low-density non-crystalline SiO2, reaction Si-O + HF → Si-F + H-O of one molecule with one Si-O bond, attack at the Si of one SiO4 unit, 1.62 Å bond taken as typical, leaving O shared by 2 Si with a bridging angle of 125°; transition-state theory on r2SCAN+rVV10 (remark: not checked against measurements; the glass is a bond-switching model; the attacked bond doesn't fully break; no tunnelling or back reaction); common logarithm of the preexponential factor A in s⁻¹ (T = 900 °C, zero-point contribution included) 13.0
BPSG with an atomic ratio B:P:Si = 3:2:14 (modeled as Si28B6P4O75), reaction P=O + HF → P(F)-OH of one molecule with one P=O bond, representative site with d(P=O) = 1.45 Å, nearest-neighbour O at 1.45, 1.54, 1.57 and 1.60 Å from the attacked P, =O atom bound to 1 P; transition-state theory on r2SCAN+rVV10 (remark: not checked against measurements; the glass is a bond-switching model; other bonds change too; the highest of 2 saddles; no tunnelling or back reaction); common logarithm of the preexponential factor A in s⁻¹ (T = 25 °C, zero-point contribution included) 13.3; log10(k/s⁻¹) at 400 °C, with the molecule already next to the bond 8.3; lg r at 400 °C (reaction frequency r per bond in s⁻¹, gas uptake equilibrated at 1 bar) 3.0; common logarithm of the preexponential factor A in s⁻¹ (T = 400 °C, zero-point contribution included) 12.5; log10(k/s⁻¹) at 900 °C, with the molecule already next to the bond 9.9; lg r at 900 °C (reaction frequency r per bond in s⁻¹, gas uptake equilibrated at 1 bar) 4.0